Calculated properties

[DFT-r2SCAN] intermetallic MgIn2Ga6 in P6/mmm, No. 191: mean atomic volume = 20.5 Å³/atom
[r2SCAN+rVV10] H1 S1 Ta1 in P-3m1, No. 164: mean atomic volume = 13.5 Å³/atom
[DFT-r2SCAN] Mg6AuGa in I4/mmm: mean atomic volume = 20.0 Å³/atom
[DFT-r2SCAN] intermetallic Mg14ZrAl in Amm2, No. 38: mean atomic volume = 21.9 Å³/atom